First-principles data

polar Pca2₁ phase of HfO2 with 6.25 cat.% Ti, fully relaxed, one Hf30Ti2O64 special quasirandom structure (SQS), single-domain, x_1 along the long axis and x_3 along P, with P referenced to fluorite | LDA (remark: not checked against measurements) | elastic modulus C11 416 GPa | elastic modulus C22 414 GPa | elastic modulus C33 400 GPa | elastic modulus C23 136 GPa | elastic modulus C13 127 GPa | elastic modulus C12 164 GPa
beta-Ga2O3 [C2/m, #12], vacancy-mediated S diffusion on the O sublattice, path: the lowest for long-range travel along one line, charge +2 | HSE06 (remark: not checked against measurements) | migration energy 2.08 eV | ΔVm (> 0 if the migration barrier rises under compression) -5.5 Å3 | strain derivative of the migration barrier for biaxial strain in the (001) plane (tensile positive) 200 meV/% | strain coefficient of the migration energy under uniaxial tension along [100] 182 meV/%
S1 Sn3 Zr5 [P63/mcm, #193], r2SCAN lattice parameters and atomic positions | r2SCAN | average carrier speed at the Fermi level 3.87 ×10⁵ m/s
tetragonal BaTiO3(001) film (space group P4mm) between two short-circuited SrO-terminated SrRuO3(001) electrodes, 17 cation planes thick, ending in TiO2, cubic perovskite SrRuO3 strained to fit the film, abrupt single-domain model, with Al in place of all the outermost cations at its top interface, polarized toward the top interface | LDA on r2SCAN+rVV10 geometries (remark: not checked against measurements; sensitive to spin) | out-of-plane internal field E_int in the film (positive if parallel to the polarization) -0.1 MV/cm